Computed values

| formula | system | theory | remark | result |
|---|---|---|---|---|
| a free-standing (201) film of 12 cation layers cut from antipolar orthorhombic (Pbca) HfO2 | indexed on a 10.0 × 5.2 × 5.0 Å cell, bare | r²SCAN on r²SCAN+rVV10 geometries | not checked against measurements | surface energy (mean of both faces) 1.73 J m⁻²; relative energy with the bulk monoclinic (P21/c) phase set to zero 376.4 meV per cation; E_rel of the parent crystal (reference: bulk monoclinic P21/c) 44.1 meV per cation; absolute electrostatic potential energy difference between the vacuum regions on either side of the slab 0.00 eV |
| t-Hf0.5Zr0.5O2 (112) slab in vacuum (P42/nmc, 16 cation layers) | indices defined for lattice constants 3.6, 3.6, 5.2 Å, hafnium and zirconium occupying alternate planes, nothing adsorbed | r²SCAN+rVV10 | not checked against measurements; it may have no barrier to the lower form; only metastable | surface energy (mean of both faces) 1.94 J m⁻²; relative energy with the bulk monoclinic (P21/c) phase set to zero 371.7 meV per cation; E − E_min (E_min: lowest energy found for this film) 46 meV per cation; absolute electrostatic potential energy difference between the vacuum regions on either side of the slab 0.01 eV |
| free-standing (100) slab of antipolar orthorhombic (Pbca) ZrO2 with 6 cation layers | indexing cell: 10.1 × 5.3 × 5.1 Å, surface substitution: O → 2 F, count on each face: 2 per 27 Å² cell | LDA on r²SCAN+rVV10 geometries | not checked against measurements | surface energy (mean of both faces, relative to the crystal and free HF and H2O at 0 K) -1.07 J m⁻²; ΔE vs. bulk m-phase (P21/c) and free HF and H2O at 0 K -272.7 meV per cation; E_rel of the parent crystal (reference: bulk monoclinic P21/c) 26.4 meV per cation; formation energy of the F-substituted slab from the clean slab and HF with loss of H2O, per O replaced by 2 F (negative if favourable) -2.525 eV; absolute electrostatic potential energy difference between the vacuum regions on either side of the slab 0.00 eV |